DFT results

HSE06-D3(BJ)//r²SCAN+rVV10 predicts that the reaction O-H* + SiH2I2 → O-SiH2I* + HI (first ligand exchange) on amorphous SiO2 with 4.1 OH per nm² (1.45 nm² cell) (remark: r2SCAN+rVV10 missed its lab check on barriers; one patch of a glass that a learned potential made) has an activation barrier from the adsorbed state of 1.05 eV, a TS energy vs. separated reactants of 0.09 eV, a reverse activation barrier measured from the adsorbed final state of 0.83 eV and an energetic span of the reaction path, desorption included (largest rise from any state to a later one) of 1.05 eV.